{"formula": "Ta5CN4", "sg": "P-6m2", "case": "neutral Ta vacancy (site 1 of 3), 40-atom cell", "xc": "TPSS", "density of states within about 0.4 eV of the Fermi energy [states/eV per atom]": 0.266}
{"formula": "RbK4F5", "sg": "C2/m", "xc": "DFT-HSE06", "unit cell dimension a [Å]": 12.75, "cell length b [Å]": 3.841, "cell parameter along the c axis [Å]": 9.424, "calculated density [g/cc]": 2.785, "average nearest-neighbour interatomic distance [Å]": 2.673, "angle β between the conventional lattice vectors a and c [deg]": 119.5}
{"formula": "orthorhombic Mg2PtPd3", "sg": "Cmmm, no. 65", "xc": "v2-sregTM", "density of states within about 0.2 eV of the Fermi energy [states/eV per atom]": 0.450}
{"formula": "Cs2MgI4", "sg": "I4/mmm", "xc": "DFT-PBEsol", "arithmetic mean of the Voigt and Reuss shear moduli [GPa]": 5.28, "E_VRH [GPa]": 14.00, "elastic stiffness constant C11 [GPa]": 26.55, "elastic stiffness constant C12 [GPa]": 5.55, "elastic stiffness constant C13 [GPa]": 7.63, "elastic stiffness constant C33 [GPa]": 26.15}
{"formula": "orthorhombic rubidium permanganate (RbMnO4)", "sg": "Pnma, no. 62", "case": "(001) face, t_film = 11.4 Å", "xc": "r2SCAN+SOC", "remark": "doubtful: it includes the strain energy of another functional's geometry", "surface energy [J/m²]": 0.14}
{"formula": "(11-20)-oriented rhombohedral MgHf2C surface", "sg": "R3m, no. 160", "case": "t_film = 6.5 Å", "xc": "BEEF-vdW", "E_vac − E_F [eV]": 3.46}
{"formula": "MnTeMoO6", "sg": "P21212", "case": "sheet, 2 layers", "xc": "rVV10", "remark": "not the ground state", "magnetic moment [Bohr magnetons per atom]": 0.56}
{"formula": "trigonal InGa2P3", "sg": "P3m1, no. 156", "case": "Si_Ga (site 3 of 4), site fraction 1/12", "xc": "MS1", "remark": "doubtful", "calculated maximum bandgap in the neighbourhood of the Fermi energy [eV]": 0.893}
{"formula": "(100)-oriented tetragonal MnFe3 surface", "sg": "I4/mmm, no. 139", "case": "t_film = 5.1 Å", "xc": "DFT-PBEsol", "remark": "doubtful", "average nearest-neighbour interatomic distance [Å]": 2.421, "film thickness (nucleus to nucleus) [Å]": 3.955, "minimum interatomic distance [Å]": 2.378}
{"formula": "B-vanadia", "sg": "C2/c, no. 15", "case": "Pt_V, 12.5% Pt doping", "xc": "DFT-PBEsol", "total magnetic moment per cell [μ_B]": 1, "maximum local spin moment [μ_B]": 0.238}
{"formula": "rhombohedral In6AlSb7", "sg": "R3, no. 146", "case": "neutral Al_In (site 2 of 2), pure-element reservoirs, 42-atom supercell", "xc": "SOGGA", "remark": "doubtful: it includes the strain energy of another functional's geometry", "energy of formation [eV]": 0.12}
{"formula": "rhombohedral Ti2IrCo", "sg": "R-3m, no. 166", "case": "Zr_Ti, site fraction 1/16", "xc": "DFT-PBEsol", "density of states within about 0.4 eV of the Fermi energy [states/eV per atom]": 0.831, "total magnetic moment per cell [μ_B]": 0.059, "maximum local spin moment [μ_B]": 1.153}
{"formula": "MAX-phase niobium gallium carbide", "xc": "DFT (LDA)", "density of states within about 0.4 eV of the Fermi energy [states/eV per atom]": 0.410}
{"formula": "(111)-oriented cubic Zr3Sn surface", "sg": "Pm-3m, no. 221", "case": "t_film = 7.6 Å", "xc": "DFT-HSE06", "density of states within about 0.2 eV of the Fermi energy [states/eV per atom]": 1.014}
{"formula": "tetragonal TiNi9Sb2", "sg": "P4/mmm, no. 123", "case": "neutral Ti_Ni (site 4 of 4), pure-element reservoirs, 48-atom supercell", "xc": "PET-OMat-S (machine-learned potential)", "energy of formation [eV]": 0.18}
{"formula": "tetragonal RuAl2", "sg": "I4/mmm, no. 139", "case": "Ag_Al, site fraction 1/18", "xc": "DFT-r2SCAN", "unit cell dimension a [Å]": 3.109, "cell parameter along the c axis [Å]": 8.608, "average distance from the dopant site to its 14 nearest neighbors [Å]": 2.832, "relative variation of the volume per atom [%]": 1.166}
{"formula": "monoclinic LuSbI6", "sg": "C2, no. 5", "case": "atomically thin sheet, 3-layer", "xc": "HISS", "E_vac − E_VBM [eV]": 6.87}
{"formula": "tetragonal AgInSn2", "sg": "P4/mmm, no. 123", "case": "Pb_Ag, site fraction 1/9", "xc": "mBEEF", "density of states within about 0.4 eV of the Fermi energy [states/eV per atom]": 0.398}
{"formula": "AlB2-type titanium diboride", "sg": "P6/mmm, no. 191", "case": "Cd_Ti, site fraction 1/8", "xc": "vdW-DF-cx", "density of states within about 0.4 eV of the Fermi energy [states/eV per atom]": 0.186}
{"formula": "hexagonal Ti4SiC2Sb", "sg": "P-6m2, no. 187", "case": "neutral Ti_Sb, 32-atom supercell", "xc": "DFT-r2SCAN", "density of states within about 0.4 eV of the Fermi energy [states/eV per atom]": 0.522}
{"formula": "cubic Ta3Ir", "sg": "Pm-3n, no. 223", "case": "Pt_Ir, site fraction 1/8", "xc": "DFT-r2SCAN", "density of states within about 0.4 eV of the Fermi energy [states/eV per atom]": 0.559}
{"formula": "alpha-titanium", "sg": "P63/mmc, no. 194", "xc": "DFT-r2SCAN", "calculated band-gap energy [eV]": 0.00, "experimental value": "band gap = 0 eV (a metal, no gap)"}
{"formula": "trigonal Na3InCl6", "sg": "P-31c, no. 163", "case": "Te_Cl, site fraction 1/24", "xc": "DFT-HSE06", "ΔE_sub [eV]": 3.01}
{"formula": "tetragonal LiVN2", "sg": "I-42d, no. 122", "case": "Sn_V, site fraction 1/10", "xc": "DFT-HSE06", "total magnetic moment per cell [μ_B]": 1, "maximum local spin moment [μ_B]": 0.104}
{"formula": "AsS2", "sg": "C2", "case": "sheet, 1 layer", "xc": "r2SCAN+D3(BJ)-ATM", "reciprocal of the direction-averaged inverse hole effective mass [mₑ]": 0.535}
{"formula": "tetragonal BaRh2B2", "sg": "I4/mmm, no. 139", "xc": "DFT-PBEsol", "density of states within about 0.4 eV of the Fermi energy [states/eV per atom]": 0.281}
{"formula": "Sc3Cu3Se4S2", "sg": "Cm", "xc": "DFT-HSE06", "volume [Å³/atom]": 20.3}
{"formula": "(001)-oriented monoclinic Rh2Pt5 surface", "sg": "C2/m, no. 12", "case": "t_film = 12.2 Å", "xc": "DFT-r2SCAN", "average nearest-neighbour interatomic distance [Å]": 2.680, "film thickness (nucleus to nucleus) [Å]": 10.97, "minimum interatomic distance [Å]": 2.642}
{"formula": "orthorhombic Y4BiTe3", "sg": "Cmmm, no. 65", "xc": "DFT-PBEsol", "density of states within about 0.4 eV of the Fermi energy [states/eV per atom]": 0.497, "arithmetic mean of the Voigt and Reuss shear moduli [GPa]": 29.28, "E_VRH [GPa]": 76.59, "highest Γ-point phonon frequency of the simulation cell [cm-1]": 174.6, "Poisson's ratio (Voigt–Reuss–Hill average)": 0.308, "v_L (polycrystal) [km/s]": 3.920}
{"formula": "Pd3Ag2Sn", "sg": "Cmmm", "xc": "DFT-r2SCAN", "density of states within about 0.2 eV of the Fermi energy [states/eV per atom]": 0.249}
{"formula": "alpha-tantalum metal", "xc": "DFT (LDA)", "density of states within about 0.4 eV of the Fermi energy [states/eV per atom]": 1.304}
{"formula": "ScFe5Ga7", "sg": "Imm2", "case": "neutral Fe-on-Ga antisite (next to 5 Fe, 5 Ga and 2 Sc), 26-atom cell, from the pure elements", "xc": "MACE-MPA-0 (machine-learned potential)", "energy of formation [eV]": 0.42}